Calculated properties

According to GW (G0W0@PBE), Ga₃PAs₂ (Imm2, No. 44) has a calculated lowest direct band-gap energy E_dir of 1.744 eV.
At the GW (G0W0@PBE) level, rocksalt RbBr (Fm3̄m, No. 225) (under biaxial strain of -1% in the (001) plane) shows a calculated lowest direct band-gap energy E_dir of 6.777 eV. Measurements on unstrained RbBr (NaCl structure, Fm-3m) find a band gap of 7.51 eV.